Within DFT-PBEsol, Ag2ZnBr4 (I-4) is found to have a V/N of 28.1 A^3/atom. Al5N2P3 (Imm2) (on the lattice of Al5N2As3) was studied in DFT-HSE06, where its computed smallest valence-to-conduction band gap at the same k-point equals 0.738 eV.